- Al2PtV (space group No. 123): PBEsol+DMFT calculated Eg 0.00 eV
- VIrCo (space group P63/mmc), -1.5% biaxial strain in the (0001) plane: r2SCAN calculated Eg 0.00 eV
- Ta3NbRh4In2 (space group Amm2), -0.8% biaxial strain in the (010) plane: r2SCAN length of lattice vector a 4.417 angstrom, unit-cell parameter b 4.490 angstrom, cell length c 16.91 angstrom, density 12.64 g cm⁻³, mean NN distance 2.695 angstrom, d_min(Nb–first shell) 2.654 angstrom
- PtGa2S4 (space group C2/m): BEEF-vdW (remark: doubtful: a missing or small moment may come from starting with too little spin, or none) average DOS within approximately ±0.4 eV of the Fermi level 0.459 states/eV per atom
- Ga2PSb (space group No. 160), ε_biax = +2.4% in the (0001) plane: revPBE0+SOC calculated Eg 0.58 eV
- AuKTe (space group No. 194): PBEsol (remark: doubtful) cell length c 9.770 angstrom [measured: a = 4.646, c = 9.744 Å (InNi2 (filled NiAs) type)]
- monoclinic yttria: r²SCAN+D3(BJ) mean high-frequency relative permittivity 4.034, zero-frequency electronic refractive index (directional average) 2.009 [measured: refractive index = 1.97 (B, at 589 nm); Y2O3 (Ia-3): electronic permittivity = 3.7 (square of refractive index)]
- Zn3Ga3Si2TaO14 (space group P321): HSE06 calculated lowest direct bandgap 4.726 eV